- CsErCdTe3 (Cmcm), antisite Cs on the Cd sublattice: r²SCAN+rVV10 with HSE06 band edges unpaired-spin count for q = +1 0.00, unpaired-spin count for q = 0 1, unpaired-spin count for q = -1 0.00
- LaMg2NbN4 (Pmn21), Mg vacancy: r²SCAN with HSE06 band edges unpaired-spin count for q = +3 1, unpaired-spin count for q = -2 0.00
- Hg2(AsO4)F (C2/c), interstitial F: r²SCAN with HSE06 band edges (remark: further charges may be stable) unpaired-spin count for q = 0 1, unpaired-spin count for q = -1 0.00
- RbGaCr2O8 (C2/m), Ni on the Ga site: r²SCAN with HSE06 band edges unpaired-spin count for q = +1 0.00, unpaired-spin count for q = 0 1, unpaired-spin count for q = -1 2
- Sr6SnO8 (Fm-3m), La on the Sr site: r²SCAN with HSE06 band edges (remark: further charges may be stable) unpaired-spin count for q = +1 0.00, unpaired-spin count for q = 0 1
- AgNb3O8 (Ibam), Ti on the Nb site, site 8j at 0.24 0.23 0: r²SCAN with HSE06 band edges unpaired-spin count for q = +1 0.00, unpaired-spin count for q = 0 1, unpaired-spin count for q = -1 0.00
- CuInTe2 (I-42d), interstitial In: r²SCAN+rVV10 with HSE06 band edges unpaired-spin count for q = +2 1, unpaired-spin count for q = +1 0.00, unpaired-spin count for q = -1 0.00
- Y4Hf3O12 (P-1), interstitial Y: r²SCAN with HSE06 band edges (remark: further charges may be stable) unpaired-spin count for q = +3 0.00, unpaired-spin count for q = +1 2, unpaired-spin count for q = 0 1
- Tl3BSe3 (P21/m), antisite Tl on the Se sublattice, site 2e at 0.31 0.25 0.55: r²SCAN+rVV10 with HSE06 band edges (remark: further charges may be stable) unpaired-spin count for q = +3 0.00, unpaired-spin count for q = +1 0.00, unpaired-spin count for q = 0 1
- BiSiTe3 (R-3), F on the Te site: r²SCAN+rVV10 with HSE06 band edges (remark: further charges may be stable) unpaired-spin count for q = +1 0.00, unpaired-spin count for q = 0 1
- ordered In0.5Al0.5Sb (R3m), Mn on the In site: r²SCAN+rVV10 with HSE06 band edges (remark: further charges may be stable) unpaired-spin count for q = -1 5
- Sr2NbN3 (C2/c), S on the N site, site 8f at 0.17 0.34 0.37: r²SCAN with HSE06 band edges unpaired-spin count for q = +1 0.00, unpaired-spin count for q = 0 1, unpaired-spin count for q = -1 0.00
- monoclinic Y2O3 (C2/m), La on Y's site, site 4i at 0.14 0 0.49: r²SCAN with HSE06 band edges unpaired-spin count for q = +1 1, unpaired-spin count for q = 0 0.00, unpaired-spin count for q = -1 1, unpaired-spin count for q = -2 0.00
- LiTaO3 (lithium tantalate) (Pnma), interstitial Ta: r²SCAN with HSE06 band edges (remark: From another starting structure this defect rearranged the whole cell, so a lower form exists, its energies are upper limits, and its levels may be wrong) unpaired-spin count for q = +5 0.00, unpaired-spin count for q = +3 0.00, unpaired-spin count for q = +2 1, unpaired-spin count for q = +1 0.00
- ordered CdSn0.5Si0.5P2 (I-4), C on the P site: r²SCAN with HSE06 band edges (remark: further charges may be stable) unpaired-spin count for q = 0 1, unpaired-spin count for q = -1 0.00
- calcium metasilicate-walstromite, Li on the Ca site, site 2i at 0.41 0.77 0.35: r²SCAN with HSE06 band edges unpaired-spin count for q = +1 0.00, unpaired-spin count for q = 0 1, unpaired-spin count for q = -1 0.00